First-principles data

Within r2SCAN+rVV10, Ge(100)-(2×1) with one Cl on each dimer atom and adsorbed CHF3 (coverage 0.78 per nm², intact) (remark: not checked against measurements) is found to have an adsorption energy, defined as E(adsorbate/surface) − E(surface) − E(free adsorbate) of -0.20 eV.
Within CCSD(T)//ωB97X-D3(BJ), the gas-phase dissociation PH2(NHMe) → PH2 + NHMe (remark: not checked against measurements) is found to have a bond dissociation energy at 0 K of 3.03 eV.